Computed values

substitutional Sn on the Si site near the Si3N4 surface covered with SiO2, z = 1.2 Å into a-SiO2 (z = 0 at interface 2), bonding neighbors: 1 N, 3 O
functional: hybrid DFT (HSE06)
remark: one site in one model; shallow levels aren't counted
equilibrium charge state for E_F = E_VBM of a-Si3N4: 0.00 e
thermodynamically stable charge state for E_F at the a-Si3N4 CBM: -2 e

4H-SiC (space group P63mc), C on Si's site next to Ga on Si's site, 4H polytype, charge 0, spin 1/2, on the hexagonal site of Si and the quasi-cubic site of Si, about Cs symmetry, nucleus: C with 1 C at 1.68 Å and 3 Si at 1.93 Å, 2.59 Å from the atom with the most spin
functional: hybrid DFT (HSE06)
smallest-magnitude principal component of the carbon-13 HFC tensor: 17.4 MHz
A(¹³C) principal value (second largest in magnitude): 17.6 MHz
¹³C hyperfine principal value A_zz (largest in magnitude): 33.4 MHz
core-polarization contribution to the ¹³C isotropic hyperfine coupling constant: -5.45 MHz